Simulation summary

With r2SCAN+D3(BJ)-ATM, we obtain for Cs2KMoBr3F3 (space group Fmm2) a maximum atom-resolved spin moment of 1.897 Bohr magnetons.